Compound	Symmetry	Case	Theory	Result
Y6BiO12	R-3	-1.6% uniaxial strain along [0001]	MACE-MPA-0 (machine-learned potential)	energy relative to the unstrained cell 2.196 meV/atom; uniaxial stress, positive in tension -3.080 GPa
Al3B2P3As2	R3m	+0.75% biaxial strain in the (0001) plane	OFR2	energy relative to the unstrained cell 1.249 meV/atom; mean in-plane stress, positive in tension 1.451 GPa
MgO₂	Pa-3, no. 205	-1% biaxial strain in the (001) plane	PBEsol+D3(BJ)	energy relative to the unstrained cell 1.782 meV/atom; mean in-plane stress, positive in tension -3.134 GPa
BeS	P42/mnm	+0.5% uniaxial strain along [001]	DFT (r2SCAN)	energy relative to the unstrained cell 0.187 meV/atom; uniaxial stress, positive in tension 0.855 GPa
AsBi₂In₄P	I-4, no. 82	-0.75% biaxial strain in the (001) plane	DFT (r2SCAN)	energy relative to the unstrained cell 0.721 meV/atom; mean in-plane stress, positive in tension -0.481 GPa
P₂SSe₃Zr₄	Pm, no. 6	-0.75% uniaxial strain along [100]	rVV10	energy relative to the unstrained cell 0.484 meV/atom; uniaxial stress, positive in tension -0.949 GPa
Al₂Cs₂P₂S	C2/m, no. 12	+2% biaxial strain in the (001) plane	DFT (r2SCAN)	energy relative to the unstrained cell 5.529 meV/atom; mean in-plane stress, positive in tension 1.529 GPa
MoO₆Zn₃	R3, no. 146	-1% biaxial strain in the (0001) plane	PET-MAD-S 1.6 (machine-learned potential)	energy relative to the unstrained cell 1.860 meV/atom; mean in-plane stress, positive in tension -2.759 GPa
Ge₃N₈SiSn₂	R3m, no. 160	+0.75% uniaxial strain along [0001]	DFT (r2SCAN)	energy relative to the unstrained cell 0.784 meV/atom; uniaxial stress, positive in tension 3.090 GPa
GaI₄In₂Na	P2/m, no. 10	+1.5% uniaxial strain along [001], other dimensions held	TM	energy relative to the unstrained cell 0.761 meV/atom; uniaxial stress, positive in tension 0.451 GPa
KTaAs2	I-42d	+1.6% biaxial strain in the (001) plane, other dimensions held	PET-OMat-S (machine-learned potential)	energy relative to the unstrained cell 3.042 meV/atom; mean in-plane stress, positive in tension 0.828 GPa
Br₆In₂NaY	R3, no. 146	+3.6% shear strain between [0001] and [11-20]	DFT-LDA	energy relative to the unstrained cell 0.778 meV/atom; shear stress 0.223 GPa
Ba₃O₉SrTa₂	P-3m1, no. 164	+1% biaxial strain in the (0001) plane	PET-OMat-S (machine-learned potential)	energy relative to the unstrained cell 1.876 meV/atom; mean in-plane stress, positive in tension 1.823 GPa
delafossite CuAlO2	R-3m	+2% uniaxial strain along [0001]	DFT (r2SCAN)	energy relative to the unstrained cell 6.571 meV/atom; uniaxial stress, positive in tension 10.78 GPa
Mg3ZnO4	P-6m2	-0.75% biaxial strain in the (0001) plane	DFT-LDA	energy relative to the unstrained cell 1.137 meV/atom; mean in-plane stress, positive in tension -2.260 GPa
GaO₄Ta	Cmmm, no. 65	+1% uniaxial strain along [010]	MS2	energy relative to the unstrained cell 0.822 meV/atom; uniaxial stress, positive in tension 1.905 GPa